First-principles data

Formula; Case; Method; Remark; Result
P occupying an interstitial site under the Si-terminated (021) face of C49-TiSi2; axes a < c < b, 1.2 P atoms/nm², most stable site 2.37 to 4.73 Å deep; rev-vdW-DF2; "the real surface would probably be partly covered by its own adatoms; metastable, as a structure with a displaced host atom lies over 1 eV lower"; "vibrational frequency of P in the fixed host (lowest of three modes) 339 cm⁻¹; vibrational frequency of P in the fixed host (middle of three modes) 341 cm⁻¹; vibrational frequency of P in the fixed host (highest of three modes) 511 cm⁻¹"
saddle-point configuration for an inward P hop at the Rh(111) surface; 1.8 P atoms/nm², between its most stable site on the surface and that 2.15 to 4.3 Å deep; rev-vdW-DF2; the saddle leads to a state with a displaced host atom; "vibrational frequency of P in the fixed host (lower of two modes across the path) 323 cm⁻¹; vibrational frequency of P in the fixed host (higher of two modes across the path) 464 cm⁻¹"
interstitial phosphorus just below the silicon-terminated (10-12) surface of NbSi2; 1.0 P atoms/nm², most stable site up to 2.15 Å deep; rev-vdW-DF2; "a host atom moved far off its site; metastable, as a structure with a displaced host atom lies over 1 eV lower"; "vibrational frequency of P in the fixed host (lowest of three modes) 203 cm⁻¹; vibrational frequency of P in the fixed host (middle of three modes) 253 cm⁻¹; vibrational frequency of P in the fixed host (highest of three modes) 429 cm⁻¹"